DFT results

r²SCAN run on Sc4Ru3Sn in R-3m, No. 166 finished: average partial charge on scandium by Bader partitioning = 1.49 e, average partial charge on ruthenium by Bader partitioning = -1.60 e, average partial charge on tin by Bader partitioning = -1.13 e
r²SCAN run on Mg2Ga6Sn in Imm2, No. 44 finished: average partial charge on magnesium by Bader partitioning = 1.56 e, average partial charge on gallium by Bader partitioning = -0.55 e, average partial charge on tin by Bader partitioning = 0.16 e
r2SCAN+rVV10 run on BiInTeS2 in P21/m finished: average partial charge on bismuth by Bader partitioning = 1.21 e, average partial charge on indium by Bader partitioning = 1.23 e, average partial charge on tellurium by Bader partitioning = -0.58 e, average partial charge on sulfur by Bader partitioning = -0.92 e
r²SCAN run on MoN in P6_3/mmc, No. 194 finished: average partial charge on molybdenum by Bader partitioning = 1.43 e, average partial charge on nitrogen by Bader partitioning = -1.43 e
r²SCAN run on SrCaZnP2 in Cmc21 finished: average partial charge on strontium by Bader partitioning = 1.42 e, average partial charge on calcium by Bader partitioning = 1.46 e, average partial charge on zinc by Bader partitioning = 0.39 e, average partial charge on phosphorus by Bader partitioning = -1.64 e
r²SCAN run on V4Ru5In in P4/mmm, No. 123 finished: average partial charge on vanadium by Bader partitioning = 1.14 e, average partial charge on ruthenium by Bader partitioning = -0.99 e, average partial charge on indium by Bader partitioning = 0.38 e
r2SCAN+rVV10 run on Zr3Sn2S8 in C2/m, No. 12 finished: average partial charge on zirconium by Bader partitioning = 2.18 e, average partial charge on tin by Bader partitioning = 1.22 e, average partial charge on sulfur by Bader partitioning = -1.12 e
r2SCAN+U run on MnInF3 in Ama2 finished: average partial charge on manganese by Bader partitioning = 1.62 e, average partial charge on indium by Bader partitioning = 0.89 e, average partial charge on fluorine by Bader partitioning = -0.83 e
r²SCAN run on Mn2PdAu2 in C2/m, No. 12 finished: average partial charge on manganese by Bader partitioning = 0.91 e, average partial charge on palladium by Bader partitioning = -0.44 e, average partial charge on gold by Bader partitioning = -0.70 e
r²SCAN run on Sc5NCl8 in C2/m, No. 12 finished: average partial charge on scandium by Bader partitioning = 1.68 e, average partial charge on nitrogen by Bader partitioning = -2.17 e, average partial charge on chlorine by Bader partitioning = -0.78 e
r²SCAN run on Zr8C4N3 in C2/m, No. 12 finished: average partial charge on zirconium by Bader partitioning = 1.80 e, average partial charge on carbon by Bader partitioning = -2.15 e, average partial charge on nitrogen by Bader partitioning = -1.93 e
r2SCAN+rVV10 run on Cs2CaTe2 in Ibam, No. 72 finished: average partial charge on cesium by Bader partitioning = 0.77 e, average partial charge on calcium by Bader partitioning = 1.42 e, average partial charge on tellurium by Bader partitioning = -1.48 e
r2SCAN+rVV10 run on FrLiMgPo2 in I-4m2, No. 119 finished: average partial charge on francium by Bader partitioning = 0.76 e, average partial charge on lithium by Bader partitioning = 0.87 e, average partial charge on magnesium by Bader partitioning = 1.56 e, average partial charge on polonium by Bader partitioning = -1.60 e
r2SCAN+rVV10 run on C22H18CoN2O10 in P-1, No. 2 finished: average partial charge on nitrogen by Bader partitioning = -1.33 e, average partial charge on hydrogen by Bader partitioning = 0.28 e, average partial charge on cobalt by Bader partitioning = 1.45 e, average partial charge on carbon by Bader partitioning = 0.40 e, average partial charge on oxygen by Bader partitioning = -1.26 e
r²SCAN run on LaPt2Ga in Pnma, No. 62 finished: average partial charge on lanthanum by Bader partitioning = 1.70 e, average partial charge on platinum by Bader partitioning = -1.15 e, average partial charge on gallium by Bader partitioning = 0.60 e
r²SCAN run on La3Pd5Ge in Imma, No. 74 finished: average partial charge on lanthanum by Bader partitioning = 1.49 e, average partial charge on palladium by Bader partitioning = -0.88 e, average partial charge on germanium by Bader partitioning = -0.09 e
r2SCAN+rVV10 run on BaS2 in I4/mcm finished: average partial charge on barium by Bader partitioning = 1.47 e, average partial charge on sulfur by Bader partitioning = -0.73 e
r²SCAN run on Y2Pt4CuAs3 in P-4m2, No. 115 finished: average partial charge on yttrium by Bader partitioning = 1.85 e, average partial charge on platinum by Bader partitioning = -0.89 e, average partial charge on copper by Bader partitioning = 0.14 e, average partial charge on arsenic by Bader partitioning = -0.09 e
r2SCAN+rVV10 run on C10H14Cl4 in P2_1, No. 4 finished: average partial charge on carbon by Bader partitioning = 0.05 e, average partial charge on hydrogen by Bader partitioning = 0.05 e, average partial charge on chlorine by Bader partitioning = -0.30 e
r²SCAN run on HgPbP14 in Pnma, No. 62 finished: average partial charge on mercury by Bader partitioning = 0.27 e, average partial charge on lead by Bader partitioning = 0.82 e, average partial charge on phosphorus by Bader partitioning = -0.08 e
r²SCAN run on Sr3TiGe2O9 in P-3m1, No. 164 finished: average partial charge on strontium by Bader partitioning = 1.62 e, average partial charge on titanium by Bader partitioning = 2.33 e, average partial charge on germanium by Bader partitioning = 2.56 e, average partial charge on oxygen by Bader partitioning = -1.37 e
r²SCAN run on NbRuGa in P-62m, No. 189 finished: average partial charge on niobium by Bader partitioning = 1.16 e, average partial charge on ruthenium by Bader partitioning = -1.15 e, average partial charge on gallium by Bader partitioning = -0.02 e
r²SCAN run on MnGaCr4S8 in F-43m finished: average partial charge on manganese by Bader partitioning = 1.20 e, average partial charge on gallium by Bader partitioning = 1.26 e, average partial charge on chromium by Bader partitioning = 1.40 e, average partial charge on sulfur by Bader partitioning = -1.01 e
r²SCAN run on InGa3 in Cmcm, No. 63 finished: average partial charge on indium by Bader partitioning = 0.30 e, average partial charge on gallium by Bader partitioning = -0.10 e
r²SCAN run on CaBe2Ge2-type LaNi2As2 finished: average partial charge on lanthanum by Bader partitioning = 1.56 e, average partial charge on nickel by Bader partitioning = -0.13 e, average partial charge on arsenic by Bader partitioning = -0.65 e
r²SCAN run on YAG (Y3Al5O12) finished: average partial charge on yttrium by Bader partitioning = 2.26 e, average partial charge on aluminum by Bader partitioning = 2.57 e, average partial charge on oxygen by Bader partitioning = -1.64 e
r²SCAN run on SrLaMg2 in P4/mmm, No. 123 finished: average partial charge on strontium by Bader partitioning = 1.14 e, average partial charge on lanthanum by Bader partitioning = 0.63 e, average partial charge on magnesium by Bader partitioning = -0.88 e
r²SCAN run on BaMg11Al in C2/m, No. 12 finished: average partial charge on barium by Bader partitioning = 1.01 e, average partial charge on aluminum by Bader partitioning = -4.32 e
r2SCAN+rVV10 run on KH3Se2O6 in Pbcn, No. 60 finished: average partial charge on potassium by Bader partitioning = 0.88 e, average partial charge on hydrogen by Bader partitioning = 0.65 e, average partial charge on selenium by Bader partitioning = 2.09 e, average partial charge on oxygen by Bader partitioning = -1.17 e
r²SCAN run on BiSc2NbO8 in Cmmm, No. 65 finished: average partial charge on bismuth by Bader partitioning = 2.65 e, average partial charge on scandium by Bader partitioning = 2.15 e, average partial charge on niobium by Bader partitioning = 2.93 e, average partial charge on oxygen by Bader partitioning = -1.24 e
r2SCAN+rVV10 run on Th3P4-type Th3As4 finished: average partial charge on thorium by Bader partitioning = 1.95 e, average partial charge on arsenic by Bader partitioning = -1.46 e
r²SCAN run on Cu3TiS4 in P-43m, No. 215 finished: average partial charge on copper by Bader partitioning = 0.62 e, average partial charge on titanium by Bader partitioning = 1.77 e, average partial charge on sulfur by Bader partitioning = -0.91 e